DFT results

According to PBEsol, wurtzite-type AlN with indium substituted on 4.17% and yttrium on 4.17% of the cation sites (stress-free, one quasi-random Al44In2Y2N48 cell) (remark: the same calculation in r2SCAN+rVV10 missed its lab check) has a thickness coupling coefficient kt² of 8.2 %.

According to PBEsol + Landauer transport, the Σ19 (116)[1-10] symmetric tilt grain boundary in bcc Nb (remark: the same calculation in r2SCAN missed its lab check) has an area-normalized resistance of 0.627 fΩ m², a mean electron reflection probability of 55.0 % and a Landauer conductance per unit cross-sectional area of 0.8774 ×10¹⁵ S/m².